Within DFT (PBE), CdInNH$_{2}$ (space group P$\bar{6}$m2, No. 187) is found to have a computed energy gap of 0.00 eV.

Within HSE06@PBE, Y3TaO7 (space group Cmcm) is found to have a computed energy gap of 5.45 eV.

Within DFT (PBE), ordered LiTa$_{0.5}$Nb$_{0.5}$O$_{3}$ (space group R3, No. 146) is found to have a computed energy gap of 4.10 eV.

Within WC, Ni$_{4}$AuCuSn$_{2}$ (space group Amm2, No. 38) (+0.5% strain applied along the [100] axis) is found to have a computed energy gap of 0.00 eV.